DFT results

compound	case	functional	remark	diagonal component of the surface stress tensor along the 5.04 Å cell edge (tension positive) [N/m]	surface stress σs perpendicular to the 5.04 Å cell vector (negative if compressive) [N/m]	absolute shear surface stress along the 5.04 Å lattice vector [N/m]
free-standing (100) slab of polar orthorhombic (Pca21) Hf₀.₅Zr₀.₅O₂ with 6 cation layers	spontaneous polarization along c, Hf/Zr/Hf/Zr plane sequence, top and bottom surfaces each with 2 H₂O added per 26 Å²	r2SCAN+rVV10	not checked against measurements	0.49	-1.20	1.28